{"compound": "WSnO4", "space_group": "P213", "method": "HSE06 hybrid DFT", "theoretical Eg [eV]": 4.58, "measured": "band gap 2.6 eV (β, cubic)"}
{"compound": "Al₃CoNb₂", "space_group": "R3̄m, no. 166", "method": "SevenNet-l3i5 (machine-learned potential)", "remark": "without LO-TO splitting", "highest Γ-point phonon frequency [cm-1]": 574}